Computed values

- copper gallium sulfide (CuGaS₂) [P4/mmm]: PBEsol+D3 D(E) averaged from about 0.2 eV below to about 0.2 eV above E_F 0.379 states/eV per atom, Fermi velocity averaged over the Fermi surface 7.010 10⁵ m/s
- Al-Cu compound AlCu [R-3m]: PBEsol D(E) averaged from about 0.2 eV below to about 0.2 eV above E_F 0.327 states/eV per atom, Fermi velocity averaged over the Fermi surface 9.364 10⁵ m/s
- WTiSSe₃ [P3m1], -3% (0001) biaxial strain: LDA D(E) averaged from about 0.2 eV below to about 0.2 eV above E_F 0.292 states/eV per atom
- Au-Bi compound AuBi₄ [Ccce], lattice fixed to that of AuSn₄: revPBE+D3(BJ) (remark: doubtful) D(E) averaged from about 0.2 eV below to about 0.2 eV above E_F 0.473 states/eV per atom
- Ta-W-Mo compound TaW₂Mo₂ [Cm], shear strain of +1.12% between the [010] and [100] directions: MS2 D(E) averaged from about 0.2 eV below to about 0.2 eV above E_F 0.408 states/eV per atom
- PbSi2 [C2/m], +1.6% biaxial strain in the (001) plane: vdW-DF-C09 D(E) averaged from about 0.2 eV below to about 0.2 eV above E_F 0.089 states/eV per atom
- NbSbCl [P3m1]: optB88-vdW D(E) averaged from about 0.2 eV below to about 0.2 eV above E_F 0.575 states/eV per atom, Fermi velocity averaged over the Fermi surface 4.017 10⁵ m/s
- Mo-Cu compound MoCu [P4/nmm]: AM05 D(E) averaged from about 0.2 eV below to about 0.2 eV above E_F 0.577 states/eV per atom, Fermi velocity averaged over the Fermi surface 3.981 10⁵ m/s